free-standing (111) slab of polar orthorhombic (Pca21) ZrO$_{2}$ with 8 cation layers, polar axis c, with 4 H2O taken up on each face per 46 Å² cell / r2SCAN+rVV10 (remark: not checked against measurements) / average M–(μ_2-OH) bond length at the P+ surface: 2.22 Å / average QTAIM charge of OH with 2 cation neighbors at the surface with positive polarization charge: -0.71 e / average M–(μ_3-OH) bond length at the P+ surface: 2.31 Å / average QTAIM charge of OH with 3 cation neighbors at the surface with positive polarization charge: -0.72 e / average length of the bond from H$_{2}$O to its 1 coordinating metal ion at the positive polar termination: 2.40 Å / mean net charge from Bader analysis of H$_{2}$O with 1 cation neighbour on the polarisation's positive face: -0.02 e
a free-standing (001) film of 8 cation layers cut from polar orthorhombic (Pca21) HfO2, polar axis c, with 2 H2O taken up on each face and 1 × (H⁺ taken off on the positive face and H⁺ added on the negative face) per 26 Å² cell / r2SCAN+rVV10 (remark: not checked against measurements) / mean length of the bonds from OH to its 2 coordinating metal ions at the negative polar termination: 2.18 Å / average Bader charge of OH coordinated to 2 cations on the negatively polarized surface: -0.68 e / mean bond distance to the cation for 1-coordinate H$_{2}$O on the negatively polarised face: 2.24 Å / Bader charge averaged over H$_{2}$O species bonded to 1 cation at the surface with negative bound charge: -0.02 e